[WC] rutile germania(100), 8.9 Å film: VBM depth below vacuum = 8.4 eV
[HSE06 hybrid DFT] MgZrN2(11-20) (#166), 6.4 Å film: VBM depth below vacuum = 4.6 eV